Q: What does r2SCAN give for sodium barium zirconium nitride (Na6Ba3Zr26N39) (R3)?
A: The volumetric mass density is 5.32 g/cc, the decomposition energy ΔEd (compound minus competing phases) is 41 meV atom⁻¹, the cohesive energy is 6.31 eV atom⁻¹ and the D(EF) is 0.21 per eV per atom.

Task: estimate the r2SCAN result for N27O9Zr32 (P31m).
Answer: volumetric mass density 6.70 g/cc, decomposition energy ΔEd (compound minus competing phases) 132 meV atom⁻¹, cohesive energy 7.12 eV atom⁻¹ and D(EF) 0.18 per eV per atom

Task: estimate the r2SCAN result for antifluorite K2O (Fm-3m).
Answer: volumetric mass density 2.43 g/cc and cohesive energy 2.68 eV atom⁻¹
Experiment gives it a density of 2.32 g/cm³ (CaF2 type) and a cohesive energy of 2.73 eV per atom.

Q: What does r2SCAN+U give for GeMgNiO4 (Imma)?
A: The volumetric mass density is 5.21 g/cc and the decomposition energy ΔEd (compound minus competing phases) is -9 meV atom⁻¹.

Q: What does r2SCAN+rVV10 give for scandium bismuth telluride (Sc2BiTe) (Pbcm)?
A: The volumetric mass density is 6.69 g/cc, the decomposition energy ΔEd (compound minus competing phases) is -16 meV atom⁻¹, the cohesive energy is 4.48 eV atom⁻¹ and the D(EF) is 0.49 per eV per atom.

Task: estimate the r2SCAN result for copper titanium nitride (CuTi31N32) (Pm-3m) (non-spin-polarized).
Answer: volumetric mass density 5.46 g/cc, cohesive energy 6.59 eV atom⁻¹ and D(EF) 0.385 per eV per atom

Q: What does r2SCAN+rVV10 give for lanthanum yttrium selenide (LaYSe3) (Pnma)?
A: The volumetric mass density is 5.57 g/cc, the decomposition energy ΔEd (compound minus competing phases) is 8 meV atom⁻¹ and the cohesive energy is 5.61 eV atom⁻¹.

Q: What does r2SCAN give for AlC4NSi4 (Pmc21)?
A: The volumetric mass density is 3.23 g/cc, the decomposition energy ΔEd (compound minus competing phases) is 17 meV atom⁻¹ and the cohesive energy is 6.30 eV atom⁻¹.

Task: estimate the r2SCAN result for barium lutetium oxide (Ba3Lu4O9) (R32).
Answer: volumetric mass density 8.06 g/cc, decomposition energy ΔEd (compound minus competing phases) 8 meV atom⁻¹ and cohesive energy 6.54 eV atom⁻¹

Q: What does r2SCANh give for manganese aluminum silicide (MnAlSi62) (R3m)?
A: The volumetric mass density is 2.34 g/cc and the decomposition energy ΔEd (compound minus competing phases) is 56 meV atom⁻¹.

Task: estimate the r2SCAN result for Rh6InAl4Sn intermetallic (Pmmm).
Answer: volumetric mass density 9.25 g/cc, decomposition energy ΔEd (compound minus competing phases) 48 meV atom⁻¹, cohesive energy 5.29 eV atom⁻¹ and D(EF) 0.25 per eV per atom

Task: estimate the r2SCAN result for LiCuSi2B12 (P-1).
Answer: volumetric mass density 3.00 g/cc, decomposition energy ΔEd (compound minus competing phases) 29 meV atom⁻¹ and cohesive energy 5.67 eV atom⁻¹